First-principles data

| formula | system | functional | remark | areal number density of film Hf to electrode Mo contacts [per nm²] | min. contact length (film Hf to electrode Mo) [Å] | average Hf–Mo contact length (Hf in the film, Mo in the electrode) [Å] |
|---|---|---|---|---|---|---|
| polar Pca2_1 Hf0.5Zr0.5O2(001) slab between the (110) faces of two molybdenum electrodes shorted together | 8 cation planes thick, ordered alloy, at -1% biaxial strain, bcc Mo strained to fit the film, abrupt single-domain model, polarization counted from cubic fluorite, at the interface that the polarization points toward | r²SCAN+rVV10 | not checked against measurements | 14.2 | 2.87 | 3.26 |